Computed values

[PET-OMAD-S (machine-learned potential)] Mo2Ru3 (P3m1), +1.5% uniaxial strain along [0001]: mean atomic volume = 14.2 Å³/atom
[PET-OMat-S (machine-learned potential)] Ti2MnPt2CoAl2 (C222), C222 ordering: speed of sound (shear waves, polycrystal) = 2.720 km s⁻¹, Debye temperature ΘD from the average sound velocity = 376.8 K